* orthorhombic MnCoF4 (100) (No. 65), 6.7 Å slab: r²SCAN (remark: not the ground state; doubtful: it includes the strain energy of another functional's geometry) surface energy per unit area 0.64 J/m²
* body-centered cubic Mo (110), 8.9 Å slab: GGA-PBE surface energy per unit area 2.82 J/m²; vs experimental value: Mo (bcc, Im-3m): mean surface energy = 2.2 J/m²
* hexagonal Re2N (10-10) (No. 194), 7.4 Å slab: PET-OMat-S (machine-learned potential) surface energy per unit area 2.66 J/m²
* tetragonal NiSi2 (100) (No. 140), 11.0 Å slab: GGA-PBEsol surface energy per unit area 1.43 J/m²
* CdZn2Se3 (Imm2), (010) surface, 6.2 Å film: GGA-PBE surface energy per unit area 0.32 J/m²
* BePdF6 (R-3), (11-20) surface, 7.2 Å film: SevenNet-0 (machine-learned potential) surface energy per unit area 0.20 J/m²
* tetragonal RuNi (101) (No. 123), 8.5 Å slab: GGA-PBE surface energy per unit area 2.03 J/m²
* rhombohedral ordered AlP0.5As0.5 (11-20) (No. 160), 6.0 Å slab: GGA-PBE surface energy per unit area 0.84 J/m²
* rhombohedral AlCu (10-10) (No. 166), 5.6 Å slab: GGA-PBE (remark: doubtful: it includes the strain energy of another functional's geometry) surface energy per unit area 1.05 J/m²
* LaNiSi (I41md), (110) surface, 5.8 Å film: DFT-LDA surface energy per unit area 1.40 J/m²
* hcp Re (P63/mmc), (11-20) surface, 9.7 Å film: WC (remark: doubtful: it includes the strain energy of another functional's geometry) surface energy per unit area 3.41 J/m²
* tetragonal TiNbO4 (100) (No. 113), 7.0 Å slab: MACE-MPA-0 (machine-learned potential) surface energy per unit area 0.65 J/m²
* rock salt InN (001) (No. 225), 9.4 Å slab: PET-OMat-S (machine-learned potential) surface energy per unit area 0.68 J/m²
* Al5P4As (Imm2), (100) surface, 3.9 Å film: r²SCAN surface energy per unit area 0.80 J/m²
* BaRu2P2 (I4/mmm), (101) surface, 3.8 Å film: GGA-PBE (remark: doubtful: it includes the strain energy of another functional's geometry) surface energy per unit area 1.35 J/m²
* Zr2CS MAX phase (P63/mmc), (11-20) surface, 3.4 Å film: GGA-PBE surface energy per unit area 1.73 J/m²
* rock salt ScBi (110), 6.3 Å slab: PET-OMAD-S (machine-learned potential) surface energy per unit area 1.05 J/m²
* trigonal GeSi3C3Sn (11-20) (No. 156), 8.4 Å slab: PET-OMat-S (machine-learned potential) surface energy per unit area 0.85 J/m²
* ε-TaN (10-10) (No. 189), 6.0 Å slab: PET-MAD-S 1.6 (machine-learned potential) surface energy per unit area 3.43 J/m²
* orthorhombic PtAuSn8 (100) (No. 21), 6.4 Å slab: r²SCAN (remark: doubtful: it includes the strain energy of another functional's geometry) surface energy per unit area 0.48 J/m²
* metacinnabar (HgS), (110) surface plane, 16.6 Å slab: PBEsol+D3(BJ) (remark: doubtful: it includes the strain energy of another functional's geometry) surface energy per unit area 0.47 J/m²
* cubic Au (111) (No. 229), 17.8 Å slab: r²SCAN (remark: doubtful: it includes the strain energy of another functional's geometry) surface energy per unit area 1.01 J/m²; vs experimental value: Au (fcc, Fm-3m): mean surface energy = 1.4 J/m² (solid surface tension)
* MnP-type PdSi (Pnma), (001) surface, 12.2 Å film: DFT-LDA (remark: doubtful: it includes the strain energy of another functional's geometry) surface energy per unit area 2.03 J/m²
* tetragonal InBi (100) (No. 129), 19.9 Å slab: GGA-PBE surface energy per unit area 0.40 J/m²
* rhombohedral TlBiSeTe (11-20) (No. 160), 8.7 Å slab: PBE+D3(BJ) (remark: doubtful: it includes the strain energy of another functional's geometry) surface energy per unit area 0.50 J/m²
* monoclinic AlBN2 (010) (No. 8), 8.2 Å slab: GGA-PBE surface energy per unit area 1.34 J/m²
* rhombohedral In (11-20) (No. 166), 9.0 Å slab: PET-MAD-S 1.6 (machine-learned potential) surface energy per unit area 0.38 J/m²; vs experimental value: In (I4/mmm): mean surface energy = 0.63 J/m² (generally measured just below melting point)
* Al4GeO8 (C2/m), (001) surface, 15.2 Å film: r²SCAN (remark: doubtful: it includes the strain energy of another functional's geometry) surface energy per unit area 1.74 J/m²
* tetragonal CaAgNiP2 (100) (No. 119), 6.1 Å slab: MACE-MPA-0 (machine-learned potential) surface energy per unit area 0.85 J/m²
* monoclinic ordered Ga0.5Al0.5Sb (010) (No. 8), 8.4 Å slab: WC (remark: doubtful: it includes the strain energy of another functional's geometry) surface energy per unit area 0.56 J/m²
* Ni2CuSn (Ama2), (100) surface, 8.5 Å film: r²SCAN+rVV10 (remark: doubtful: it includes the strain energy of another functional's geometry) surface energy per unit area 1.58 J/m²
* orthorhombic Ge3Si2C (100) (No. 44), 5.5 Å slab: r²SCAN surface energy per unit area 1.30 J/m²